Computed values

Crystal & Space group & Case & Method & Remark & Near-Fermi-level density of states (DOS, window half-width ≈ 0.2 eV) [states/eV per atom] & Spin polarization near the Fermi level [%] & Maximum local spin moment [μB] \\
\hline
U2Pt2In & P4/mbm & (100) surface, 3.8 Å film & HSE06 & not the ground state & 0.644 & -4.36 & 2.261 \\